Calculated properties

Compound	Symmetry	Case	Functional	Result
Rb2MgMnF6	Fm-3m	ferromagnetic order	TPSSh	theoretical band gap 4.90 eV
face-centered cubic tantalum	-	-	rSCAN	density of states within about 0.2 eV of the Fermi level 1.114 states/eV per atom; mean Fermi velocity 5.842 10⁵ m/s
FeCoNi2B4	Pm	-	MACE-MPA-0 (machine-learned potential)	volume 7.9 Å³/atom
PrRhNiSnSb	P4/nmm	-	GGA-PBEsol	spin polarisation near the Fermi level 72.76 %; largest spin moment on one atom 1.990 μB